Calculated properties

formula	symmetry	method	remark	energy of mixing from Ta3N5 and V3N5 in the Cmcm structure [meV/atom]
Ta3V3N10	Amm2, no. 38	HSE06	doubtful: it includes the strain energy of another functional's geometry	35.41